one Zn adatom on Si(111):F (one F on each surface Si) by PBEsol (remark: the same calculation in r2SCAN+rVV10 missed its lab check on metal adatoms; an idealized termination) => adatom adsorption energy, E_ads = E(slab+atom) − E(slab) − E(atom) -0.032 eV
near-interface Si dangling bond (two C and one O back-bonds) at SiO2/3C-SiC(001), 0.8 Å into the 3C-SiC from interface 1, total charge 0, reaction: Si• + HF → Si-F + H by HISS (remark: one path at one site in one model; not checked against measurements) => total-energy change from separated reactants to separated products 0.32 eV
the gas-phase dissociative electron attachment e⁻ + LaCl2(NEt2) → LaCl(NEt2) + Cl⁻ by PBE0-D3(BJ)//ωB97X-D3(BJ) (remark: not checked against measurements) => thermochemical threshold Eth(0 K) 1.76 eV
bulk HfF4 crystal [C2/c], etch reaction HfF4(s) + 4 CH3SH(g) → Hf(SCH3)4(g) + 4 HF(g) by RPBE//r²SCAN+rVV10 (remark: only r2SCAN+rVV10 has a lab check's verdict) => overall reaction energy per removed atom 4.46 eV